First-principles data

Task: estimate the r2SCAN+rVV10//rev-vdW-DF2 result for the reaction CH3N(C)CHCH(O)N(CH2)CH3* → CH3N(C)CHCH(O)N(CH)CH3* + H* on Co(0001) (remark: the same calculation in rev-vdW-DF2 missed its lab check; its magnetic state may differ from rev-vdW-DF2's).
Answer: barrier height from the adsorbed reactant to the transition state 0.81 eV